Computed values

compound & space group & system & theory & remark & surface energy σ [J m-2] & lab value \\
\hline
ErRuNiSi2 & I-4m2 & (100) surface, 4.0 Å film & DFT (PBE) & - & 1.75 & - \\
TiWO₅ (1 0 0) surface & No. 31 & film thickness 9.5 Å & DFT (PBE) & - & 0.68 & - \\
CdZnPF (112̄0) surface & No. 187 & film thickness 6.1 Å & revPBE & doubtful: it includes the strain energy of another functional's geometry & 0.16 & - \\
TiN (0 0 1) surface & - & film thickness 4.2 Å & SevenNet-l3i5 (machine-learned potential) & - & 1.28 & - \\
TiPdSi₂ (0 1 0) surface & No. 26 & film thickness 9.5 Å & DFT (PBE) & doubtful: it includes the strain energy of another functional's geometry & 1.26 & - \\
Mo (1 1 0) surface & - & film thickness 15.4 Å & DFT-LDA & - & 3.32 & Mo (Im-3m): mean surface energy 1.96 J/m² (solid at melting point) \\
GaAlN2 & P3m1 & (11-20) surface, 6.3 Å film & PET-MAD-S 1.6 (machine-learned potential) & - & 2.16 & - \\
Nb2CN & Pmmn & (010) surface, 8.8 Å film & DFT (PBE) & doubtful: it includes the strain energy of another functional's geometry & 1.24 & - \\
ordered Al₀.₂Sc₀.₈N (1 0 0) surface & No. 87 & film thickness 13.9 Å & DFT (PBEsol) & - & 1.82 & - \\
FePtNi₂ (1 1 0) surface & No. 47 & film thickness 8.4 Å & DFT-LDA & doubtful: it includes the strain energy of another functional's geometry & 2.26 & - \\
BaGeF6 & R-3m & (11-20) surface, 7.5 Å film & vdW-DF-cx & doubtful: it includes the strain energy of another functional's geometry & 0.36 & - \\
herzenbergite (SnS) & - & (0 1 0) face, film thickness 8.1 Å & r2SCAN meta-GGA & doubtful: it includes the strain energy of another functional's geometry & 0.39 & - \\
TaMoCN (112̄0) surface & No. 187 & film thickness 9.0 Å & r2SCAN meta-GGA & - & 1.36 & - \\
HfTiNbN3 & I4mm & (110) surface, 8.7 Å film & PET-OMat-S (machine-learned potential) & - & 1.08 & - \\
PbGe (1 1 0) surface & No. 216 & film thickness 6.8 Å & DFT (PBE) & - & 0.47 & - \\
PdAuAl₄ (112̄0) surface & No. 166 & film thickness 6.4 Å & PET-OMAD-S (machine-learned potential) & - & 1.33 & - \\